DFT results

diamond cubic Si, arsenic at a substitutional site neighboring selenium at a substitutional site, charge 0, spin 1/2, about C3v symmetry, nucleus: As with 3 Si at 2.38 Å, part of the defect, 4.05 Å from the atom with the most spin by r²SCAN on HSE06 geometries (remark: probably depends on the cell's size; rough, as it's sensitive to the k-mesh; the isotropic part lacks core polarization; in a test radical the isotropic part was over 25% off the all-electron value) => A_iso(⁷⁵As) 69.7 MHz, ⁷⁵As anisotropic hyperfine constant b (A∥ = a + 2b) 0.78 MHz